Computed values

PBEsol gives Al1 La1 Mg1 O4 (space group I4mm) an electron effective mass of 0.35 mₑ.
PBEsol gives In2TeS (space group Cm) an electron effective mass of 0.30 mₑ.
PBEsol gives Ge2 S1 Te1 (space group Cm) (ε_[100] = +2.4%, uniaxial) an electron effective mass of 0.15 mₑ.
PBE gives C6 Si5 Sn1 (space group Pm) an electron effective mass of 0.30 mₑ.